Q: What does DD-PBE0 on HSE06 geometries give for a complex of a B atom occupying a Si lattice site and a Cl atom occupying a C lattice site in 4H-SiC (4H polytype, charge +1, spin 1/2, on the hexagonal site of C and the quasi-cubic site of Si, about C1 symmetry, nucleus: Cl with 3 Si at 2.20 to 2.48 Å and 1 B at 2.36 Å, part of the defect, 2.48 Å from the atom with the most spin) (remark: the isotropic part lacks core polarization)?
A: The isotropic hyperfine parameter A_iso of chlorine-35 is 62.4 MHz and the anisotropic HFCC b for ³⁵Cl (A∥ = a_iso + 2b) is 1.68 MHz.

Q: What does PBEsol on HSE06 geometries give for a complex of an Al atom occupying a Zr lattice site and a Cl atom occupying an O lattice site in baddeleyite (ZrO2) (charge -1, spin 1/2, on the O site with 3 Zr at a mean 2.09 Å, about C1 symmetry, nucleus: Cl with 1 Al at 2.33 Å and 2 Zr at 2.52 to 2.53 Å, part of the defect, 2.52 Å from the atom with the most spin) (remark: the isotropic part lacks core polarization; in a test radical the isotropic part was over 25% off the all-electron value)?
A: The isotropic hyperfine parameter A_iso of chlorine-35 is -0.64 MHz and the anisotropic HFCC b for ³⁵Cl (A∥ = a_iso + 2b) is 0.56 MHz.